Computed values

1. CsO8Se2V (P321): PBE+U cell volume per atom 18.9 Å³/atom
2. Fe2Mo (P6_3/mmc): SevenNet-l3i5 (machine-learned potential) cell volume per atom 12.2 Å³/atom